{"compound": "tetragonal WMoSn", "space_group": "#139", "method": "HSE06", "lowest optical phonon frequency at Γ (imaginary shown as negative) [1/cm]": 66.24}
{"compound": "rhombohedral HgZn₃Se₂Te₂", "space_group": "#160", "method": "PBEsol", "formation energy [eV/atom]": -0.39}
{"compound": "cubic Mo₆AgNi", "space_group": "#200", "method": "MACE-MPA-0 (machine-learned potential)", "lowest optical phonon frequency at Γ (imaginary shown as negative) [1/cm]": 88.36}
{"compound": "ZrSeS", "space_group": "Cm", "method": "SevenNet-0+D3(BJ) (machine-learned potential)", "maximum phonon frequency at Γ (simulation cell) [1/cm]": 312.4, "mixing energy relative to ZrS₂ and ZrSe₂ in the P63mc structure [meV/atom]": 7.735}